Zn substituting for Ga in YPt4GaAl2 [R-3m] (1 in 4) was studied in r2SCAN+rVV10, where its average DOS within approximately ±0.4 eV of the Fermi level equals 0.250 states/eV per atom.

Ni substituting for Ta (site 1 of 2) in 4Hb-TaS2 [P63/mmc] (25% Ni) was studied in r2SCAN, where its average DOS within approximately ±0.4 eV of the Fermi level equals 0.402 states/eV per atom, its spin polarization P close to the Fermi level equals -14.74 %, its M<sub>tot</sub> per cell equals 0.915 μ_B and its maximum spin magnetic moment on a single atom equals 0.241 μ_B.

Within mBEEF, a (100)-oriented AuCu<sub>5</sub> surface [Cmmm, no. 65] (11.0 Å film) is found to have a WF of 4.7 eV.

Within HSE12s, La4BiAs2Te [P2/m] is found to have an average DOS within approximately ±0.4 eV of the Fermi level of 0.278 states/eV per atom.

Neutral lanthanum on the platinum site (4-fold site) in La<sub>2</sub>IrPt<sub>3</sub>Si<sub>4</sub> [P-4m2, no. 115] (40-atom cell, from the pure elements) was studied in HSE06 (remark: doubtful: it includes the strain energy of another functional's geometry), where its ΔE<sub>f</sub> equals 3.6 eV.

zinc-blende CdS [F-43m] was studied in TPSS, where its calculated widest gap in the density of states around E<sub>F</sub> equals 1.232 eV and its calculated gap between the highest occupied and lowest unoccupied levels equals 1.232 eV. Measurements on it find a band gap of 2.42 eV (sphalerite, 298 K).

Within r2SCAN, the (010) surface of TiAl [Pmma] (9.7 Å film) is found to have a surface energy γ of 1.7 J/m².

Within WC, Cu<sub>2</sub>SiSe<sub>4</sub> [I-42m, no. 121] is found to have a calculated band gap E<sub>g</sub> of 0.0 eV.

Substitutional chromium on the manganese site in SrMnP [P4/nmm, no. 129] (1 in 8) was studied in PBEsol+DMFT, where its largest local d moment surviving at long times in the paramagnet equals 2.295 μ_B and its largest equal-time local magnetic moment of any d shell equals 2.817 μ_B.

a (10-10)-oriented wurtzite CdTe surface (15.8 Å film) was studied in PBE0@PBE, where its valence band maximum below the vacuum level equals 6.1 eV. When CdTe (F-43m) is measured, the ionisation energy is 5.7 eV.

Within HSE06, In<sub>5</sub>GaAsPSb<sub>4</sub> [Cm, no. 8] (remark: doubtful: it includes the strain energy of another functional's geometry) is found to have an E<sub>mix</sub> (ref. In<sub>5</sub>GaAs<sub>2</sub>Sb<sub>4</sub> and In<sub>5</sub>GaP<sub>2</sub>Sb<sub>4</sub>, both Cm) of 0.044 meV atom⁻¹.

Within HSE06, a (11-20)-oriented Fe<sub>3</sub>Co<sub>5</sub> surface [P3m1, no. 156] (6.1 Å film) (remark: doubtful: it includes the strain energy of another functional's geometry) is found to have a surface energy γ of 0.9 J/m².

a (101)-oriented Ba<sub>2</sub>Cu<sub>3</sub>BiO<sub>6</sub> surface [P4/mmm, no. 123] (11.0 Å film) was studied in r2SCAN+rVV10, where its average DOS within approximately ±0.2 eV of the Fermi level equals 0.371 states/eV per atom.

a (100)-oriented LiVF<sub>6</sub> surface [C2/m, no. 12] (11.3 Å film) was studied in r2SCAN, where its valence band maximum below the vacuum level equals 10.3 eV.

A neutral nitrogen interstitial defect in Sr<sub>2</sub>Mg<sub>2</sub>SiGe [P4mm, no. 99] (24-atom cell, from the pure elements) was studied in PBEsol, where its ΔE<sub>f</sub> equals -0.5 eV.

Substitutional titanium on the niobium site in TaNbW<sub>2</sub> [P4/mmm, no. 123] (1 in 8) was studied in HSE06, where its average DOS within approximately ±0.4 eV of the Fermi level equals 0.710 states/eV per atom.

Within rVV10, a sheet of Hf<sub>2</sub>VS<sub>4</sub>Se<sub>2</sub> [C2/m, no. 12] (2 layers) is found to have a cleavage energy of 0.4 J/m².

Within TM, a (100)-oriented AuSn surface [Pnma, no. 62] (17.3 Å film) (remark: doubtful: it includes the strain energy of another functional's geometry) is found to have a surface energy γ of 0.9 J/m².

Within r2SCAN, Sn4SeSTe2 [Pm] is found to have a calculated density of 5.685 g/cm³, a mean NN distance of 2.752 Å, an a of 4.871 Å, a lattice parameter b of 4.223 Å, a unit-cell edge length c of 11.95 Å and a conventional unit cell angle β of 90.47 deg.

Within rVV10, a sheet of Ca2PbI6 [P-31m] (2 layers) is found to have a CBM depth below vacuum of 3.2 eV.

Ag<sub>2</sub>SbS<sub>3</sub> [Imm2, no. 44] was studied in r2SCAN+SOC (remark: doubtful: it includes the strain energy of another functional's geometry), where its E<sub>form</sub> equals -0.2 eV per atom.

Within PBEsol, a neutral Cu-on-Al antisite in ZrCuAl2 [C2/m] (36-atom cell, from the pure elements) (remark: doubtful) is found to have a ΔE<sub>f</sub> of 0.4 eV.

La<sub>3</sub>RhIn<sub>4</sub> [Im-3m, no. 229] was studied in LDA+SOC (remark: doubtful: it includes the strain energy of another functional's geometry), where its E<sub>form</sub> equals -0.2 eV per atom.

Neutral tantalum on the tungsten site in TaWMo<sub>2</sub> [P4/mmm, no. 123] (32-atom cell) was studied in r2SCAN, where its average outward breathing displacement of the defect's nearest neighbours equals 0.019 Å and its maximum change in position of a host atom equals 0.019 Å.